[HSE06-D3(BJ)//r2SCAN+rVV10] clean Si(001)-2×1, reaction SiH3Cl(g) → SiH2Cl* + H* (dissociative adsorption) at neighbouring atoms of two dimers in one row (bare Ge and bare Ge), 2.36 nm² cell (remark: not checked against measurements): adsorption energy before reaction (negative if bound) = -0.54 eV